DFT results

[r2SCAN+rVV10] TaTi₃CrC₅ (space group R3m), Nb at the Ti position (site 3 of 3), 1 in 12: mean density of states in a window of roughly ±0.4 eV centred on EF = 0.280 states/eV per atom, spin polarisation in the vicinity of the Fermi level = 34.82 %, net magnetic moment of the simulation cell (spin only) = 9.432 μ_B, maximum spin magnetic moment on a single atom = 2.195 μ_B
[HSE12s] BaSi2 (space group P6/mmm), Li substituting for Si, 1 in 24: mean density of states in a window of roughly ±0.4 eV centred on EF = 0.379 states/eV per atom
[DFT-HSE06] VFeP₂O₈F₂ (space group P1̄), neutral F vacancy, 28-atom cell (remark: doubtful): calculated largest eigenvalue gap in the neighborhood of the Fermi level = 2.207 eV
[DFT-PBEsol] Heusler GaCo₂Nb(110) surface, 4.2 Å film: mean density of states in a window of roughly ±0.2 eV centred on EF = 1.164 states/eV per atom, maximum spin magnetic moment on a single atom = 0.000 μ_B
[DFT-r2SCAN] Ag₂Mo₅ (space group I4/mmm), neutral Ag vacancy, 35-atom cell: average outward displacement of the defect's nearest neighbors = -0.111 Å, largest atomic shift in the host crystal = 0.354 Å
[DFT-PBEsol] Pd₃PtW₂, (110)-oriented slab, about 9 Å thick (on the ordered crystal's own axes), with Cu for the outermost Pd: mean density of states in a window of roughly ±0.2 eV centred on EF = 0.549 states/eV per atom
[PET-MAD-S 1.6 (machine-learned potential)] ordered Cs₀.₅K₁.₅LiSb (space group Pm): transverse elastic wave velocity in the polycrystal = 1.624 km/s, Debye temperature (elastic) = 160.8 K
[DFT-HSE06] Al₄Cu₂Co, (100)-oriented slab, about 12 Å thick (on the ordered crystal's own axes): work function = 4.16 eV
[DFT-PBEsol] CuCo₂Ti₂(100) surface (space group P4/mbm), 10.0 Å film: E_surf = 2.42 J m⁻²
[DFT (LDA)] Fe₃Si (space group P4/mmm), neutral antisite Fe on the Si sublattice, 32-atom cell: mean density of states in a window of roughly ±0.4 eV centred on EF = 0.899 states/eV per atom, spin polarisation in the vicinity of the Fermi level = 16.67 %, net magnetic moment of the simulation cell (spin only) = 33.66 μ_B, maximum spin magnetic moment on a single atom = 2.449 μ_B
[DFT-HSE06] VLi₃OF₅ (space group P1): calculated gap between the highest occupied and lowest unoccupied levels = 4.382 eV, maximum spin magnetic moment on a single atom = 1.052 μ_B
[DFT-PBEsol] Sr3MgAg8 (space group Cm), neutral Sr interstitial, 36-atom cell, from the pure elements (remark: doubtful: a label or description may not fit the structure that was computed): energy of formation = 1.35 eV
[HSE03] ordered BeSe₀.₅Te₀.₅(110) surface (space group I4̄2d), 5.7 Å film: calculated energy band gap = 2.02 eV
[DFT-r2SCAN] Al₃PtNb₂ (space group P6₃/mmc): mean density of states in a window of roughly ±0.4 eV centred on EF = 0.376 states/eV per atom
[rVV10] ordered HfS₀.₂₅SeTe₀.₇₅ (space group P1) (remark: doubtful: it relaxed to a cell whose proportions differ from the given one's by over 8%): mean density of states in a window of roughly ±0.4 eV centred on EF = 0.222 states/eV per atom
[vdW-DF2] LaBa₃S₄(010) surface (space group P2/c), 8.7 Å film: mean density of states in a window of roughly ±0.2 eV centred on EF = 0.436 states/eV per atom
[DFT-HSE06] Zn₃RhCa₃ (space group P1̄), Al at the Zn position (3-fold site), 1 in 12: mean density of states in a window of roughly ±0.4 eV centred on EF = 0.504 states/eV per atom
[LDA+U] Mn₃CrS₆ (space group R3̄): mean density of states in a window of roughly ±0.4 eV centred on EF = 0.364 states/eV per atom, spin polarisation in the vicinity of the Fermi level = 81.56 %, maximum spin magnetic moment on a single atom = 3.929 μ_B
[DFT-r2SCAN] In4SbTe3 (space group I4/mmm), (100) surface, 15.3 Å film (remark: doubtful): mean density of states in a window of roughly ±0.2 eV centred on EF = 0.376 states/eV per atom
[PET-OMat-S (machine-learned potential)] Ni₂BaGe(101̄0) surface (space group P6₃/mmc), 7.1 Å film: E_surf = 1.07 J m⁻²
[MACE-MPA-0+D3(BJ) (machine-learned potential)] Zn₅Hg₂Te₇ (space group Cm): G_VRH = 17.44 GPa, Hill Young's modulus EH = 46.73 GPa, Poisson's ratio νH in the Hill approximation = 0.340
[PET-MAD-S 1.6 (machine-learned potential)] PtTiSn₂S₄Te₄ (space group Cm): average volume per atom = 26.5 Å^3/atom
[DFT-PBEsol] ordered Zn₀.₂Cd₀.₈S (space group I4̄): hole effective mass mh* harmonically averaged over directions = 0.288 m₀, median optical transition energy = 5.590 eV
[DFT-PBEsol] RhMnTiGe, (110)-oriented slab, about 13 Å thick, with Pb for the outermost Ge: nearest-neighbor distance averaged over all atoms = 2.536 Å, vertical distance between the top and bottom atoms = 11.86 Å, substituent–host NN distance in the slab = 2.657 Å